tetragonal Co4Ni (I4/m), (101) face, top layer Co, then Co and Ni by r2SCAN -> surface energy γ 2.71 J/m²
alpha-Al4C4Si, Si vacancy by r2SCAN with HSE06 band edges -> double donor level (2+/+) above E_v 1.09 eV, double donor level (2+/+) below E_c 0.85 eV, transition level (3−/4−) above E_v 1.73 eV, transition level (3−/4−) below E_c 0.21 eV
orthorhombic Ni3S8Ta2 (Pbam), S vacancy, lattice site 4h, frac. coords 0.08 0.36 0.5, in the growth limit where the defect forms most readily by r2SCAN with HSE06 band edges (remark: further charges may be stable) -> E_f(q = +1, E_F = E_VBM) 0.77 eV, E_f(q = 0, E_F = E_VBM) 1.40 eV, E_f(q = -1, E_F = E_VBM) 2.67 eV, E_f(q = -2, E_F = E_VBM) 4.12 eV
rhombohedral Ga7Te10 (R32), (11-20) face, top layer Te, then 2 Te, from the bulk band edges by r2SCAN+rVV10 -> electron affinity 3.93 eV
Li2CN2 (I4/mmm), P on N's site by DD-RSH-CAM -> donor level (+/0) above E_v 1.78 eV, donor level (+/0) below E_c 5.12 eV
Ba4Cu3Ge20 (Pm-3n), (110) surface, ending in half a plane of BaCu over Ge by r2SCAN -> out-of-plane displacement of outer barium atoms (positive away from the slab centre) -0.56 angstrom, out-of-plane displacement of outer copper atoms (positive away from the slab centre) -1.56 angstrom
trigonal BiO6SbSn (P-31c), Mn incorporated on the Sn sublattice by r2SCAN with HSE06 band edges (remark: further charges may be stable) -> 0–0 transition energy for hole capture starting from charge state -1 2.10 eV, lattice relaxation energy for hole capture by the -1 charge state 1.08 eV, avg. phonon energy (h⁺ capture at q = -1) 54 meV, Huang–Rhys factor S (lower bound, hole capture, q = -1) 20.1, classical activation energy for non-radiative capture of a hole by the defect with charge -1 0.24 eV, emission peak energy for radiative hole capture in charge state -1 1.03 eV
GaAl3P4 (P-43m), (100) surface, ending in Ga (out of GaAl) over 2 P and, on the other side, ending in Al (out of GaAl) over 2 P by r2SCAN -> mean surface energy γ 1.36 J/m², onset of empty surface states below the bulk CB edge 0.60 eV, average isotropic surface stress (positive = tensile) -0.3 N/m
rhombohedral GaGeTe (gallium germanium telluride) (R-3m), F incorporated on the Te sublattice, growth conditions most conducive to defect formation by r2SCAN+rVV10 with HSE06 band edges (remark: further charges may be stable) -> formation energy (E_F = E_g/2) 1.43 eV
trigonal CGe6Sc10 (P-31m), (0001) face, top layer 3 Ge, then 3 Sc by r2SCAN -> E_vac − E_F 4.38 eV
tetragonal GeS4Si (I-4), Dy incorporated on the Ge sublattice, growth conditions most conducive to defect formation by r2SCAN with HSE06 band edges (remark: further charges may be stable) -> formation energy (E_F = E_g/2) 1.82 eV
orthorhombic CuInS4Ti (Imma), (001) face, top layer 2 S, then 2 In by r2SCAN -> E_vac − E_F 5.70 eV
double perovskite strontium yttrium tantalate, F incorporated on the O sublattice, Wyckoff position 4e at (0.18, 0.02, 0.27) by r2SCAN with HSE06 band edges (remark: further charges may be stable) -> donor level (+/0) above E_v 4.92 eV, donor level (+/0) below E_c 0.56 eV
rhombohedral C3Ga2Zr5 (R-3m), (01-12) face, top layer Ga, then Zr, Zr, C and ZrC by r2SCAN -> direction-averaged surface stress (tensile positive) 1.3 N/m
triclinic Ag2F8PdSn (P-1), (110) face, top layer F, then F and F, from the bulk band edges by r2SCAN -> IP 6.80 eV
Cd2Si2AsP3 (C2), (11-1) surface, ending in P over CdSi, from the bulk band edges by r2SCAN -> electron affinity 3.89 eV